Simulation summary

transition-state theory on HSE06-D3(BJ)//r2SCAN+rVV10 run on methylated amorphous SiO2 with 2.8 Si-CH3/nm² and 1.4 OH/nm² (model of SiOCH), reaction O-H* + HfCpCl3 → O-Hf(C5H5)Cl2* + HCl (HfCpCl3 = trichloro(cyclopentadienyl)hafnium), A = 1.45 nm², P = 10 Pa (remark: r2SCAN+rVV10 missed its lab check on sticking probabilities; one patch of a glass that a learned potential made; the slab may have a lower form) finished: Arrhenius activation energy of the reaction from the adsorbed state (250 °C) = 0.36 eV, log10 of the rate constant of the reaction from the adsorbed state in s⁻¹ (250 °C) = 9.3, log10 of the reverse rate constant in s⁻¹ (250 °C) = 8.8, log10 of the reaction probability per collision (250 °C) = -1.7